First-principles data

r2SCAN predicts that Cl-substituted In₂O₃ (Ia-3, 1.04% of O atoms replaced, dopant density 4.8×10²⁰ cm⁻³) (periodic charge-neutral doping, pristine r2SCAN lattice constants, SOC not included) (remark: not checked against measurements) has a Fermi level above the conduction band edge (undoped host with as many electrons in rigid bands) of 0.845 eV and a density of states at the Fermi level (undoped host with as many electrons in rigid bands) of 1.1e+21 per eV per cm³.